Simulation summary

manganese–cesium neutral-atom pair in isolation, CM-frame energies, classical scattering off the repulsive wall of the lowest electronic state found
functional: scalar-relativistic MP2
remark: not checked against measurements; less sure, as one determinant describes the pair poorly; far from CCSD(T), as second order isn't enough
elastic momentum-transfer cross section Q$_m$ at 100 eV: 4.48 Å²
elastic momentum-transfer cross section Q$_m$ at 300 eV: 2.80 Å²
elastic momentum-transfer cross section Q$_m$ at 1000 eV: 1.51 Å²
elastic momentum-transfer cross section Q$_m$ at 3000 eV: 0.793 Å²

magnesium–zinc neutral-atom pair in isolation, CM-frame energies, classical scattering off the repulsive wall of the lowest electronic state found
functional: scalar-relativistic CCSD(T)
remark: not checked against measurements
elastic momentum-transfer cross section Q$_m$ at 100 eV: 2.90 Å²
elastic momentum-transfer cross section Q$_m$ at 300 eV: 1.71 Å²
elastic momentum-transfer cross section Q$_m$ at 1000 eV: 0.822 Å²
elastic momentum-transfer cross section Q$_m$ at 3000 eV: 0.377 Å²

cobalt–cadmium neutral-atom pair in isolation, CM-frame energies, classical scattering off the repulsive wall of the lowest electronic state found
functional: scalar-relativistic CCSD(T)
remark: not checked against measurements; less sure, as one determinant describes the pair poorly
elastic momentum-transfer cross section Q$_m$ at 100 eV: 4.33 Å²
elastic momentum-transfer cross section Q$_m$ at 300 eV: 2.66 Å²

hydrogen–selenium neutral-atom pair in isolation, CM-frame energies, classical scattering off the repulsive wall of the lowest electronic state found
functional: scalar-relativistic LDA
remark: not checked against measurements
elastic momentum-transfer cross section Q$_m$ at 100 eV: 0.901 Å²
elastic momentum-transfer cross section Q$_m$ at 300 eV: 0.393 Å²
elastic momentum-transfer cross section Q$_m$ at 1000 eV: 0.138 Å²
elastic momentum-transfer cross section Q$_m$ at 3000 eV: 0.0438 Å²

an isolated pair of neutral He and Ru atoms, lowest electronic state found, classical scattering by the repulsive part of the potential, by centre-of-mass energy
functional: scalar-relativistic CCSD(T)
remark: not checked against measurements
elastic momentum-transfer cross section Q$_m$ at 100 eV: 1.52 Å²
elastic momentum-transfer cross section Q$_m$ at 300 eV: 0.794 Å²
elastic momentum-transfer cross section Q$_m$ at 1000 eV: 0.331 Å²

manganese–zinc neutral-atom pair in isolation, CM-frame energies, classical scattering off the repulsive wall of the lowest electronic state found
functional: scalar-relativistic CCSD(T)
remark: not checked against measurements; less sure, as one determinant describes the pair poorly
elastic momentum-transfer cross section Q$_m$ at 100 eV: 3.52 Å²
elastic momentum-transfer cross section Q$_m$ at 300 eV: 2.09 Å²
elastic momentum-transfer cross section Q$_m$ at 1000 eV: 1.08 Å²
elastic momentum-transfer cross section Q$_m$ at 3000 eV: 0.569 Å²

an isolated pair of neutral Ni and Hg atoms, lowest electronic state found, classical scattering by the repulsive part of the potential, by centre-of-mass energy
functional: scalar-relativistic r²SCAN
remark: not checked against measurements
elastic momentum-transfer cross section Q$_m$ at 100 eV: 4.60 Å²
elastic momentum-transfer cross section Q$_m$ at 300 eV: 2.93 Å²
elastic momentum-transfer cross section Q$_m$ at 1000 eV: 1.65 Å²
elastic momentum-transfer cross section Q$_m$ at 3000 eV: 0.926 Å²

silicon–chromium neutral-atom pair in isolation, CM-frame energies, classical scattering off the repulsive wall of the lowest electronic state found
functional: scalar-relativistic CCSD(T)
remark: not checked against measurements
elastic momentum-transfer cross section Q$_m$ at 100 eV: 3.04 Å²

iron–molybdenum neutral-atom pair in isolation, CM-frame energies, classical scattering off the repulsive wall of the lowest electronic state found
functional: scalar-relativistic MP2
remark: not checked against measurements; less sure, as one determinant describes the pair poorly; far from CCSD(T), as second order isn't enough
elastic momentum-transfer cross section Q$_m$ at 100 eV: 3.51 Å²
elastic momentum-transfer cross section Q$_m$ at 300 eV: 2.33 Å²
elastic momentum-transfer cross section Q$_m$ at 1000 eV: 1.35 Å²
elastic momentum-transfer cross section Q$_m$ at 3000 eV: 0.716 Å²

magnesium–potassium neutral-atom pair in isolation, CM-frame energies, classical scattering off the repulsive wall of the lowest electronic state found
functional: scalar-relativistic PBE0
remark: not checked against measurements
elastic momentum-transfer cross section Q$_m$ at 100 eV: 3.22 Å²
elastic momentum-transfer cross section Q$_m$ at 300 eV: 1.61 Å²
elastic momentum-transfer cross section Q$_m$ at 1000 eV: 0.716 Å²
elastic momentum-transfer cross section Q$_m$ at 3000 eV: 0.296 Å²

an isolated pair of neutral N atoms, lowest electronic state found, classical scattering by the repulsive part of the potential, by centre-of-mass energy
functional: scalar-relativistic CCSD(T)
remark: not checked against measurements
elastic momentum-transfer cross section Q$_m$ at 100 eV: 1.11 Å²
elastic momentum-transfer cross section Q$_m$ at 300 eV: 0.631 Å²

chlorine–tungsten neutral-atom pair in isolation, CM-frame energies, classical scattering off the repulsive wall of the lowest electronic state found
functional: scalar-relativistic r²SCAN
remark: not checked against measurements
elastic momentum-transfer cross section Q$_m$ at 100 eV: 4.13 Å²
elastic momentum-transfer cross section Q$_m$ at 300 eV: 2.56 Å²
elastic momentum-transfer cross section Q$_m$ at 1000 eV: 1.37 Å²
elastic momentum-transfer cross section Q$_m$ at 3000 eV: 0.705 Å²

lithium–xenon neutral-atom pair in isolation, CM-frame energies, classical scattering off the repulsive wall of the lowest electronic state found
functional: scalar-relativistic ωB97M-V
remark: not checked against measurements
elastic momentum-transfer cross section Q$_m$ at 100 eV: 2.52 Å²
elastic momentum-transfer cross section Q$_m$ at 300 eV: 1.27 Å²
elastic momentum-transfer cross section Q$_m$ at 1000 eV: 0.522 Å²
elastic momentum-transfer cross section Q$_m$ at 3000 eV: 0.206 Å²

germanium–tin neutral-atom pair in isolation, CM-frame energies, classical scattering off the repulsive wall of the lowest electronic state found
functional: scalar-relativistic PBE0
remark: not checked against measurements
elastic momentum-transfer cross section Q$_m$ at 100 eV: 4.50 Å²
elastic momentum-transfer cross section Q$_m$ at 300 eV: 2.91 Å²
elastic momentum-transfer cross section Q$_m$ at 1000 eV: 1.64 Å²
elastic momentum-transfer cross section Q$_m$ at 3000 eV: 0.856 Å²

zirconium–lutetium neutral-atom pair in isolation, CM-frame energies, classical scattering off the repulsive wall of the lowest electronic state found
functional: scalar-relativistic ωB97M-V
remark: not checked against measurements
elastic momentum-transfer cross section Q$_m$ at 100 eV: 4.89 Å²
elastic momentum-transfer cross section Q$_m$ at 300 eV: 3.18 Å²
elastic momentum-transfer cross section Q$_m$ at 1000 eV: 1.83 Å²
elastic momentum-transfer cross section Q$_m$ at 3000 eV: 1.02 Å²

tellurium–barium neutral-atom pair in isolation, CM-frame energies, classical scattering off the repulsive wall of the lowest electronic state found
functional: scalar-relativistic PBE0
remark: not checked against measurements
elastic momentum-transfer cross section Q$_m$ at 100 eV: 6.52 Å²
elastic momentum-transfer cross section Q$_m$ at 300 eV: 3.99 Å²
elastic momentum-transfer cross section Q$_m$ at 1000 eV: 2.18 Å²
elastic momentum-transfer cross section Q$_m$ at 3000 eV: 1.15 Å²